rVV10 gives an ultrathin sheet of chromium sulfide chloride (CrSCl) (two layers, parallel, Cl over Cl) (remark: doubtful) an ionisation energy of 6.44 eV.
PBEsol+D3(BJ) gives an ultrathin sheet of SrH2S2 an ionisation energy of 5.22 eV.
rev-vdW-DF2 predicts that an ultrathin sheet of HfSSe (two layers, turned 180°, Se over S) (remark: doubtful) has an ionisation energy of 5.88 eV.
HSE06+D3 gives an ultrathin sheet of gallium selenide (GaSe) (two layers, turned 180°, Se over Se) an ionisation energy of 6.06 eV.
r2SCAN+D3(BJ) predicts that a sheet of BSe has an ionisation energy of 5.85 eV.
hybrid DFT (HSE06) predicts that an ultrathin sheet of Pb2Bi2S5 (two layers, turned 180°, S over a deeper S) (remark: doubtful: the run may have ended in a false, metastable or unconverged electronic or spin state) has an ionisation energy of 6.50 eV.
DFT (PBEsol) predicts that an ultrathin sheet of ordered Sn0.5Ge0.5Te (remark: doubtful) has an ionisation energy of 4.79 eV.
v2-sregTM gives an ultrathin sheet of PbZnSeTe (two layers, turned 180°, Se over Zn) (remark: doubtful) an ionisation energy of 5.42 eV.
HSE06+D3 predicts that an ultrathin sheet of germanium phosphide (GeP) has an ionisation energy of 6.20 eV.
hybrid DFT (HSE06) gives an ultrathin sheet of PbAt2 (two layers, parallel, At over a deeper At) an ionisation energy of 6.27 eV.
HSE06+D3 gives an ultrathin sheet of Te2Se (two layers, parallel, Te over Te) (remark: doubtful: a label or description may not fit the structure that was computed) an ionisation energy of 5.95 eV.
HSE12s predicts that an ultrathin sheet of CaTlSCl (two layers, parallel, Tl over S) (remark: doubtful) has an ionisation energy of 7.57 eV.
DFT (r2SCAN) gives an ultrathin sheet of LaFI2 (two layers, turned 180°, I over F) an ionisation energy of 6.79 eV.
DFT-LDA predicts that a sheet of InGaSe2 (two layers, parallel, Se over Se) (remark: doubtful) has an ionisation energy of 5.71 eV.
HSE06@PBE gives an ultrathin sheet of ordered AgBr0.5I0.5 (remark: doubtful) an ionisation energy of 6.74 eV.
DFT-LDA gives an ultrathin sheet of VSe2H an ionisation energy of 5.95 eV.